Simulation summary

When Mg2O6SnTi (R3, #146) is calculated with r2SCAN, the mean atomic volume is 11 Å3/atom.
When Al2As5B2Ga (R3m, #160) is calculated with r2SCAN, the harmonic mean of the directional hole effective masses is 0.225 m_e.